Relaxed structures from a DFT study of the aqueous cleavage of the Si-O bond of Si(CH3)2(OH)-OSi(OH)3 (a cluster model of a low-k organosilicate) by F⁻; 3 further explicit waters

They can include metastable forms and fragments. Learned potentials proposed many of the starting structures.

The reactants' complex (2 C, 1 F, 16 H, 8 O and 2 Si atoms, charge -1, singlet), relaxed in B3LYP-D4 in a continuum of water:
29
pbc="F F F"
C 0.538 0.912 2.826
Si -0.591 0.136 1.578
C -2.163 -0.535 2.295
O -0.913 1.304 0.44
O 0.176 -1.125 0.827
Si 1.456 -1.623 -0.052
O 2.533 -0.402 -0.208
O 0.959 -2.258 -1.461
O 2.223 -2.874 0.686
F -0.546 -0.872 -2.942
O -2.349 0.419 -1.635
O 0.901 1.2 -3.513
O 1.438 1.941 -0.929
H 0.839 0.173 3.586
H 0.038 1.748 3.341
H 1.449 1.299 2.343
H -1.951 -1.336 3.021
H -2.808 -0.951 1.504
H -2.725 0.259 2.814
H -1.682 -0.124 -2.149
H 2.182 0.494 -0.474
H 0.348 -1.711 -2.052
H 2.684 -2.694 1.518
H -3.024 -0.211 -1.343
H -1.493 1.015 -0.321
H 0.324 0.402 -3.343
H 0.347 1.815 -4.016
H 1.23 1.753 -1.878
H 0.578 1.844 -0.461

The products' complex (2 C, 1 F, 16 H, 8 O and 2 Si atoms, charge -1, singlet), relaxed in B3LYP-D4 in a continuum of water:
29
pbc="F F F"
C 2.971 0.17 -1.448
Si 2.223 0.185 0.256
C 2.653 -1.335 1.239
O 0.647 0.496 0.239
O -2.061 -1.612 -1.18
Si -2.411 -1.399 0.412
O -3.177 -2.739 0.967
O -3.523 -0.215 0.62
O -1.052 -1.147 1.275
F 2.985 1.429 1.043
O -2.612 2.095 -0.469
O -0.734 0.625 -1.961
O -0.543 2.599 1.293
H 2.539 -0.652 -2.044
H 4.063 0.025 -1.411
H 2.765 1.115 -1.977
H 3.743 -1.487 1.29
H 2.205 -2.229 0.772
H 2.264 -1.261 2.268
H -1.567 -0.868 -1.611
H -2.667 -3.558 1.039
H -3.271 0.671 0.244
H -0.354 -0.514 0.886
H -1.948 2.371 0.211
H -2.049 1.711 -1.176
H -0.1 0.617 -1.17
H -0.19 0.732 -2.754
H -0.762 2.367 2.208
H -0.035 1.807 0.938

An intermediate (2 C, 1 F, 16 H, 8 O and 2 Si atoms, charge -1, singlet), relaxed in B3LYP-D4 in a continuum of water:
29
pbc="F F F"
C -1.271 -1.947 0.489
Si 0.373 -1.16 0.029
C 2.01 -2.036 0.322
O 0.486 -0.234 1.637
O 0.397 0.329 -0.745
Si -0.331 1.716 -1.119
O 0.589 2.972 -0.596
O -1.846 1.783 -0.483
O -0.48 1.892 -2.739
F 0.264 -1.912 -1.656
O 1.9 2.028 1.592
O -0.718 -0.62 -3.735
O -1.687 1.208 2.168
H -1.298 -2.228 1.554
H -2.077 -1.209 0.333
H -1.509 -2.834 -0.117
H 2.833 -1.325 0.134
H 2.159 -2.907 -0.334
H 2.106 -2.364 1.369
H 0.656 -0.815 2.392
H 1.108 2.758 0.223
H -1.893 1.632 0.496
H -0.618 1.031 -3.213
H 1.707 2.491 2.42
H 1.41 1.157 1.658
H -0.376 -1.126 -2.952
H -1.633 -0.915 -3.848
H -1.398 1.979 2.679
H -0.861 0.654 2.04
